DFT results

| formula | system | theory | remark | ε(+1/0) − E_VBM, a-InGaZnO4 [eV] |
|---|---|---|---|---|
| an O vacancy near the interface of amorphous SiO2 on amorphous InGaZnO4 (model 2) | 0.5 Å into the amorphous SiO2 from interface 2, at a site bonded to 1 Si + 2 Zn | TASK | one site in one model; a metastable level in HSE06; includes a wider rearrangement of the stack; the same calculation in HSE06 missed its lab check | 0.63 |